DFT results

TiSn2S6, sheet | DFT-PBEsol | hole effective mass mh* harmonically averaged over directions 0.312 m0
monoclinic TiW3Si5 (Cm) | DFT (LDA) | V/N 13.9 Å³/atom
trigonal CoPb2Se2Te (P3m1) | DFT-PBEsol | average DOS within approximately ±0.2 eV of the Fermi level 0.398 states/eV per atom
wurtzite GaN (P63mc), -0.5% biaxial strain in the (0001) plane | HSE06@PBE | theoretical band gap 3.24 eV; vs measured: unstrained GaN (2H, P63mc): band gap = 3.39 eV (300 K)